r2SCAN predicts that the B-tantalum pentoxide(001) surface (terminated by O over O) has an isotropic part of the surface stress tensor (positive for tension) of 2.2 N/m.

r2SCAN gives the (0001) surface of Ta5Al3C [P63/mcm] (ending in half a plane of Ta2C over Ta3Al3) an isotropic part of the surface stress tensor (positive for tension) of 1.6 N/m.

r2SCAN predicts that the V2W5(401) surface [C2/m] (terminated by V2W5 over V2W5) has an isotropic part of the surface stress tensor (positive for tension) of 4.5 N/m.

r2SCAN gives the Ca2GaRuO6(10-1) surface [P21/c] (terminated by 2 O over O) an isotropic part of the surface stress tensor (positive for tension) of 1.6 N/m.

r2SCAN gives the Tm2Pt(010) surface [Pnma] (terminated by Tm2Pt over Tm2Pt) an isotropic part of the surface stress tensor (positive for tension) of 0.1 N/m.

r2SCAN predicts that the Ti3N(11-23) surface [R-3c] (terminated by half a plane of N over 2 Ti) has an isotropic part of the surface stress tensor (positive for tension) of 1.1 N/m.

r2SCAN predicts that the CaPt3Ga2(20-21) surface [P6/mmm] (terminated by half a plane of Ca over Ga) has an isotropic part of the surface stress tensor (positive for tension) of 1.7 N/m.

r2SCAN predicts that the La2Ni5C3(100) surface [P4/mbm] (terminated by Ni over La) has an isotropic part of the surface stress tensor (positive for tension) of 2.0 N/m.